DFT results

interstitial B at the Σ3 (112)[1-10] symmetric tilt grain boundary in L12 Al3Sc, 1.22 solute atoms per nm² / PBEsol + Landauer transport (remark: the same calculation in r2SCAN missed its lab check on pure metals' clean boundaries; may not be converged) / Δγ$_{GB}$ (specific resistance change from the clean GB): 0.15 fΩ m² / specific resistance: 1.89 fΩ m² / mean reflection coefficient for electrons: 51.6 % / G/A (Landauer): 0.2734 ×10¹⁵ S/m²
P at the Σ13 (510)[001] symmetric tilt grain boundary in fcc Cu, substituting for Cu, 3.07 solute atoms per nm² / LAK + Landauer transport (remark: the same calculation in r2SCAN missed its lab check on pure metals' clean boundaries; may not be converged) / Δγ$_{GB}$ (specific resistance change from the clean GB): 0.253 fΩ m² / specific resistance: 0.368 fΩ m² / mean reflection coefficient for electrons: 29.3 % / G/A (Landauer): 0.7959 ×10¹⁵ S/m²
O-doped Σ5 (310)[001] symmetric tilt grain boundary in fcc Ir, interstitial, 1.07 solute atoms per nm² / r2SCAN + Landauer transport (remark: this method missed its lab check on pure metals' clean boundaries; may not be converged) / Δγ$_{GB}$ (specific resistance change from the clean GB): -0.041 fΩ m²
Zn at the Σ5 (310)[001] symmetric tilt grain boundary in bcc W, substituting for W, 1.26 solute atoms per nm² / PBEsol + Landauer transport (remark: the same calculation in r2SCAN missed its lab check on pure metals' clean boundaries; may not be converged) / Δγ$_{GB}$ (specific resistance change from the clean GB): 0.16 fΩ m² / specific resistance: 1.19 fΩ m² / mean reflection coefficient for electrons: 53.1 % / G/A (Landauer): 0.4463 ×10¹⁵ S/m²